When Mg2H13B3 [#9] is calculated with r2SCAN, the ε_∞ (r2SCAN) is 2.16. We ran r2SCAN on LuSF [#166] and found that its ε_∞ (r2SCAN) is 4.56. When AlLi2NaF6 [#86] is calculated with r2SCAN, the ε_∞ (r2SCAN) is 1.92. We ran r2SCAN on BeB2O4 [#148] and found that its ε_∞ (r2SCAN) is 2.91. When AlAsO3 [R-3] is calculated with r2SCAN, the ε_∞ (r2SCAN) is 3.32. When BiPbO2F [#2] is calculated with r2SCAN, the ε_∞ (r2SCAN) is 4.75. When BeB2F8 [#5] is calculated with r2SCAN, the ε_∞ (r2SCAN) is 1.67. We ran r2SCAN on NiHgS2 [#12] and found that its ε_∞ (r2SCAN) is 12.00.